Calculated properties

ScGaO3 (R3c)
functional: MACE-MPA-0+D3(BJ) (machine-learned potential)
G_VRH: 78.51 GPa
E_Hill: 205.4 GPa
C11: 319.5 GPa
C12: 160.0 GPa
C13: 109.8 GPa
C33: 242.2 GPa

Zn3PbSn2As2P4 (I212121)
functional: PET-MAD-S 1.6 (machine-learned potential)
G_VRH: 35.02 GPa
E_Hill: 88.69 GPa
highest zone-center phonon frequency of the computed cell: 336.1 cm⁻¹
ΔH_mix relative to Zn3PbSn2P6 (P-4m2) and Zn3PbSn2As6 (P-4m2): -0.010 meV per atom

luzonite-type InGa3P4 (P-43m)
functional: MACE-MPA-0 (machine-learned potential)
G_VRH: 40.27 GPa
E_Hill: 103.0 GPa
highest zone-center phonon frequency of the computed cell: 345.2 cm⁻¹
ΔH_mix relative to InP (F-43m) and GaP (F-43m): 20.06 meV per atom
Poisson's ratio (Hill): 0.280
HV (empirical estimate): 6.080 GPa

ZnCdSe2 (P-4m2)
functional: r2SCAN+D4
G_VRH: 14.18 GPa
E_Hill: 35.92 GPa